rhombohedral Pd6TeS5 (No. 155) was studied in PBEsol (remark: doubtful: the cell and its end members may not have kept one structure), where its ΔE_mix vs. P63/mmc PdTe and P63/mmc PdS equals 30.17 meV per atom.

Within LDA, Pd3TeS2 (R32) (remark: doubtful: it includes the strain energy of another functional's geometry) is found to have a ΔE_mix vs. P63/mmc PdTe and P63/mmc PdS of 45.29 meV per atom.